With r2SCAN, we obtain for cesium gallium aluminum antimonide (Cs$_{4}$GaAlSb$_{4}$) in Pnma, No. 62 a formation energy per atom of -0.58 eV atom⁻¹. Calculations on LiIn$_{2}$GeAs in R3m, No. 160 with r²SCAN+rVV10, with independent particles yield a 365 nm k value of the film of 2.48 and a refractive index n of the film at 365 nm of 3.80. Calculations on HfAs$_{2}$S$_{2}$ in R-3m, No. 166 with r²SCAN+rVV10 yield a κ-weighted median phonon MFP (r2SCAN, BTE, 300 K) of 81.7 nm and a r2SCAN BTE 4ph share of heat-carrying phonon scattering at T = 300 K of 13.0 %. With vdW-DF-cx, we obtain for molybdenum osmium nitride (Mo$_{2}$Os$_{2}$N) in P-6m2, No. 187 a formation energy per atom of -0.32 eV atom⁻¹.